First-principles data

| Formula | Case | Method | Remark | Stable charge with the Fermi level at the VBM of Al0.25Ga0.75N [e] | Stable charge with the Fermi level at the CBM of Al0.25Ga0.75N [e] |
|---|---|---|---|---|---|
| Si on Ga's site near the interface of Si3N4 on the polar faces of Al0.25Ga0.75N | 3.2 Å into the Al0.25Ga0.75N from interface 1, the metal face, (0001), of Al0.25Ga0.75N against Si3N4 | HISS | one site in one model; shallow levels aren't counted | 1 | -1 |
| N on O's site near the interface of SiO2 on the polar faces of Al0.25Ga0.75N | 2.1 Å into the amorphous SiO2 from interface 2, the N face, (000-1), of Al0.25Ga0.75N against SiO2, at a site bonded to 1 Ga + 1 Si | r²SCAN | one site in one model; shallow levels aren't counted | 2 | -1 |